Simulation summary

Within HSE06 on r²SCAN geometries, an O atom (bonded to 4 In at 2.11 to 2.34 Å) in amorphous oxide of In and Zn in the atomic ratio 5:1 (quenched structure 1, no defects) (remark: such values missed their lab check; a learned potential made the glass) is found to have a ¹⁷O QCC (C_Q) of 2.93 MHz. An H atom (neighbours In at 1.78 Å (which has 4 O), Ga at 1.88 Å (4 O); nearest O at 2.27 and 2.56 Å) at interstitial H (charge -1; as H on metal; nearest metals In at 1.8 Å, Ga at 1.9 Å, Ga at 2.5 Å, Ga at 2.8 Å and In at 3.8 Å) in InGaZnO₄ (amorphous, quench rate = 3 K/ps) was studied in LAK on r²SCAN geometries (remark: such values missed their lab check, which had only other elements; a learned potential made the glass; usually not the lowest form at this charge; includes a lasting rearrangement of the glass), where its ²H QCC (C_Q) equals 0.061 MHz and its EFG asymmetry parameter η equals 0.30. Within ωB97M(2)//PBE0-D3(BJ), the gas-phase reaction GeMe3Et → GeMe2Et + Me is found to have a BDE at 298 K of 343.6 kJ mol⁻¹. Within binary-encounter-Bethe (BEB) theory on Hartree-Fock orbitals with an ωB97M-V threshold, gaseous Nb(NH2)5 (name: pentaamidoniobium) (remark: not checked against measurements; Hartree-Fock's electronic state may differ from DFT's) is found to have a Maxwellian EII rate coefficient at kT_e = 2 eV of 5.8e-16 m³/s, a Maxwellian EII rate coefficient at kT_e = 3 eV of 4.2e-15 m³/s, a Maxwellian EII rate coefficient at kT_e = 5 eV of 2.5e-14 m³/s and a Maxwellian EII rate coefficient at kT_e = 10 eV of 1.2e-13 m³/s. A Cl atom (in Cl3Hf; bonded to Hf) of the adsorbed product of the step N-H* + HfCl4 → N-HfCl3* + HCl on β-Si₃N₄(10-10) surface with 4.5 NH₂ and 4.5 NH groups per nm² (0.76 nm⁻² coverage) was studied in r²SCAN+rVV10 (remark: the product may have lower forms), where its Cl–Hf bond length equals 2.32 Å and its Δz above the uppermost heavy atom of the adsorbate-free surface equals 3.2 Å. Within r²SCAN+rVV10//rev-vdW-DF2, the reaction Mo(PhEt)* → Mo* + PhEt* on Mo(110) (PhEt: ethylbenzene) (remark: the same calculation in rev-vdW-DF2 missed its lab check) is found to have an E_TS − E_IS, with the adsorbed reactant as initial state of 0.51 eV. One HCl molecule in amorphous fluorinated silicon oxide (SiOF) with 7 at.% fluorine (simulation cell Si₃₆F₈O₆₈) (bottleneck in one glass cell, ring composition 11 Si + 11 O, center-to-nearest-atom distance 2.2 Å in the unperturbed host, shortest contact r(H···F) = 2.31 Å) was studied in r²SCAN on r²SCAN+rVV10 geometries (remark: not checked against measurements; the glass is a bond-switching model), where its E_a for permeation (highest transition state on the easiest route through the glass vs. the free gas) equals 0.88 eV and its E_a for diffusion (highest transition state on the easiest route through the glass vs. the most stable site) equals 1.04 eV. one Na atom on free-standing monolayer 1H-MoS2 with a 21.8° tilt boundary of pentagons and heptagons, with S-S bonds (where it lands) was studied in r²SCAN+rVV10 (remark: the spin state depends on the k-mesh), where its site-projected moment of Na (Hirshfeld scheme) equals 0.00 Bohr magnetons and its total magnetic moment equals 3 Bohr magnetons. C_{N}–Hᵢ in w-aluminium nitride (charge +1, spin 1/2, about Cs symmetry, nucleus: Al with 3 N at 1.83 to 1.88 Å, 1 H at 1.97 Å and 1 C at 2.03 Å, 2.03 Å from the atom with the most spin, mean of 2 alike) was studied in r²SCAN on HSE06 geometries, where its ²⁷Al quadrupolar coupling constant equals 7.50 MHz and its integrated spin magnetization in the atom's Voronoi volume equals 0.008 electrons. A Si atom (bonded to 2 Si at 2.32 to 2.34 Å and 1 Ge at 2.38 Å; 2.4 Å from the defect's centre; 4.7 Å into the Si0.75Ge0.25 from the interface) at a Si vacancy (charge 0; 4.5 Å into the Si0.75Ge0.25 from the interface) in a stack of SiO₂ on (110)-oriented Si₀.₇₅Ge₀.₂₅ strained to match the silicon lattice was studied in HSE06 hybrid DFT (remark: one small model of the interface), where its IAO partial charge on Si in the ground state equals -0.01 e. Within LAK on r²SCAN geometries, an O vacancy (charge +1; the missing O was bonded to 1 In and 2 Zn; nearest metals Zn at 1.8 Å, In at 1.8 Å, Zn at 1.9 Å, Ga at 3.5 Å and Ga at 3.7 Å) in amorphous 1:2:1 indium-gallium-zinc oxide (remark: not checked against measurements; a learned potential made the glass; this form is never the stable one in HSE06) is found to have a standard deviation σ of the entire In, Ga and H hyperfine pattern in ESR of 433.3 mT, an rms width of the whole ESR spectrum from In, Ga and H hyperfine coupling with the dominant nucleus omitted of 15.0 mT and a spin-density participation ratio normalised to a cell of about 170 atoms of 0.038. Within transition-state theory on rev-vdW-DF2//r²SCAN+rVV10, the reaction Ru(C5H5)(CO)2* + H2 → RuH(C5H5)(CO)2* + H* (with that H on an atom that held the fragment, and then RuC7H6O2 leaves to the gas) on amorphous SiO2 with 4.1 OH per nm², carrying the product of O-H* + RuCpEt(CO)2 → O-Ru(C5H5)(CO)2* + C2H6 (1.45 nm² cell, gas at 10 Pa) (remark: not checked against measurements; one patch of a glass that a learned potential made; the precursor's own reaction is doubtful; the slab has a lower form) is found to have an Arrhenius activation energy of the reaction from the adsorbed state at 250 °C of 1.13 eV, a decadic logarithm of the rate coefficient in s⁻¹ for reaction out of the adsorbed state at 250 °C of 1.1, a log10 of the rate constant of the reverse reaction in s⁻¹ at 250 °C of -0.3, an E_a for desorption of the gaseous product (Arrhenius, 250 °C) of 0.74 eV, a log10 of the desorption rate constant of the gaseous product in s⁻¹ at 250 °C of 11.4 and a log10 of the reactive uptake coefficient at 250 °C of -12.2. Within LAK + defect scattering theory, the point defect In_{Ni} in nickel monoaluminide (#221) (remark: not checked against measurements; may not be converged with the cell's size) is found to have a Δρ_0/c in the dilute limit of 2.33 μΩ cm per at.%. Within r²SCAN ΔSCF on r²SCAN+rVV10 geometries, a Si atom (bonded to N of the surface) of reacted SiCl4 (split into Si (on N) and 4 × Cl (on Ta)) on distorted cubic TaN(100) without adsorbates (0.65 nm⁻² coverage) (remark: its lab check passed, but had no case like this; the thin slab distorts; the surface is metastable, as it has a lower form; the slab is probably too thin, so it may be 0.4 eV off; other products may be lower) is found to have a Si 2p3/2 core-level binding energy relative to E_F (calibrated against one experimental peak) of 101.26 eV. Within HISS, N on O's site in amorphous In-Ga-Zn oxide (In:Ga:Zn = 2:1:1) (at an O site originally bonded to Ga at 1.84 Å, Zn at 1.86 Å, In at 2.14 Å) (remark: a learned potential made the glass; not checked against measurements, and a related check on crystals missed; a single hole may be bound too weakly; one site in one model) is found to have a charge-state transition level (0/-1) under the CBM of 1.06 eV and a charge-state transition level (0/-1) referenced to the VBM of 2.30 eV. The point defect Sb_{Zn} in dizinc stannate (#91) (4c site, 4 oxygen neighbours, average distance 1.99 Å, chemical potentials fixed at the pure-element values) was studied in HSE06 hybrid DFT (remark: not checked against measurements), where its formation energy with the Fermi level at midgap equals 1.30 eV, its energetically most favorable charge state, Fermi level halfway between VBM and CBM equals 3 e, its formation energy (charge +3, Fermi level at VBM) equals -3.70 eV and its formation energy (charge +1, Fermi level at VBM) equals -0.01 eV. The 11 non-hydroxyl O atoms (those within 4 Å of the defect) at interstitial H (charge -1; as a hydroxyl; nearest metals Zn at 2.5 Å, Zn at 2.5 Å, Zn at 2.7 Å, In at 2.9 Å and Zn at 3.1 Å) in amorphous oxide of In and Zn in the atomic ratio 1:2 was studied in r2SCAN meta-GGA (remark: not checked against measurements; a learned potential made the glass; it may ionize in a larger cell; metals trap two of the electrons, and in HSE06 such forms are almost never as stable as charge +1; includes a lasting rearrangement of the glass; without the cell's charged background, about 0.2 eV higher per unit of positive charge), where its initial-state contribution to the mean oxygen 1s binding-energy shift from the same atoms in the absence of the defect equals -0.14 eV. A C atom (in C6H16HfN2; bonded to 3 H and N; C-N 1.47 Å) of the adsorbed product of the step O-H* + O-Hf(NEtMe)3* → (O)2Hf(NEtMe)2* + HNEtMe (earlier: Hf(NEtMe)4 binds at O-H and loses NEtMe as HNEtMe) on monoclinic HfO₂(-111) hydroxylated to 2.3 bridged and 2.3 terminal OH groups/nm² (0.76 nm⁻² coverage) was studied in r²SCAN on r²SCAN+rVV10 geometries (remark: the product may have lower forms), where its ground-state partial charge on C from Bader analysis equals 0.33 e, its QTAIM charge of C in the presence of the core hole, including the hole's charge equals -0.78 e and its increase in the adsorbate's Bader electron population with the core hole (an overestimate of the charge transfer) equals 0.15. Within rev-vdW-DF2, a WS₂ bilayer in the fully eclipsed AA configuration (AbA AbA) (with +1% biaxial strain applied, stacking notation starts at the bottom, capitals mark anions) (remark: not checked against measurements; sensitive to the choice of valence shells) is found to have a stacking energy relative to AbA BcB of 70.81 meV per unit cell and an interlayer gap Δz between the interfacial atomic planes of 3.646 Å. adsorbed CoH(PF₃)₄ + adsorbed H → adsorbed Co(PF₃)₄ + adsorbed H₂ on Si-terminated CoSi₂(111) was studied in harmonic transition-state theory on r²SCAN+rVV10//rev-vdW-DF2 (remark: the same calculation in rev-vdW-DF2 missed its lab check on barriers; probably too high; only an estimate, as no saddle converged), where its log10 of the forward rate coefficient in s⁻¹ per surface site at 200 °C, for unit coverages of the reactants equals -4.0, its log10 of the forward rate coefficient in s⁻¹ per surface site at 300 °C, for unit coverages of the reactants equals -0.6 and its log10 of the forward rate coefficient in s⁻¹ per surface site at 400 °C, for unit coverages of the reactants equals 1.9. Within r²SCAN-D4//ωB97X-D3(BJ), electron-impact dissociative attachment of IF₇ gas forming IF₆ and F⁻ (remark: not checked against measurements) is found to have a thermodynamic threshold (T = 0 K) of -1.87 eV. Within r²SCAN+rVV10, the reaction Ti-O + H2O → Ti-OH + H-O of one molecule with one Ti-O bond in amorphous SrTiO3 (at one 1.8 Å bond picked for a low transition state, with the attacked Ti bonded to 5 O, and the leaving O to 1 Ti and 3 Sr at angles of 100°, 100° and 106° to the bond) (remark: a learned potential made the glass; other bonds change too; the attacked bond doesn't fully break) is found to have a ΔZPE of reaction (vs. free molecule + bare glass) of 0.12 eV. Within PBEsol ΔSCF on r²SCAN+rVV10 geometries, a Cl atom (in Cl3Si; bonded to Si; one of 2 alike) of reacted SiCl4 (split into Cl3Si (on Cu) and Cl (on Cu)) on clean Cu(111) surface (1.14 nm⁻² coverage) (remark: not checked against measurements; other products may be lower) is found to have a chemical shift of the chlorine 2p3/2 binding energy relative to chlorine bonded to silicon in SiCl₄ vapour, corrected by adding the work function of the adsorbate-free surface of -2.82 eV. A C atom (bonded to 3 H and O; one of 4 alike) of intact adsorbed Sn(OMe)4 on hydroxylated (0001) surface of α-Al₂O₃ with a bridging OH density of 15.3 nm⁻² (0.73 nm⁻² coverage) was studied in HSE06 ΔSCF on r²SCAN+rVV10 geometries (remark: not checked against measurements), where its core-level C 1s binding-energy shift (relative to C bonded to 3 H and O in gaseous Sn(OMe)4) equals -1.54 eV.